DFT results

Compound & System & Method & Remark & Dissociation energy at 0 K [eV] \\
\hline
F atom loss from gas-phase IrF₃(OH)⁻ to give IrF₂(OH)⁻ & - & ωB97M-V//ωB97X-D3(BJ) & not checked against measurements & 4.95 \\
the gas-phase dissociation ZrF4(NCMe)⁻ → ZrF3(NCMe)⁻ (rearranged) + F & NCMe: acetonitrile & ωB97M-V//ωB97X-D3(BJ) & not checked against measurements & 4.86 \\
gas-phase dissociation ScH(vinyl)2⁺ (rearranged) → ScH(vinyl) + C2H3⁺ & - & ωB97M-V//ωB97X-D3(BJ) & not checked against measurements & 6.15 \\
H atom loss from gas-phase FeH(CO)₂⁻ to give Fe(CO)₂⁻ & - & ωB97M-V//ωB97X-D3(BJ) & not checked against measurements; unsure, as CCSD(T) disagrees; spin-contaminated; a ground state's spin is unsure & 3.10 \\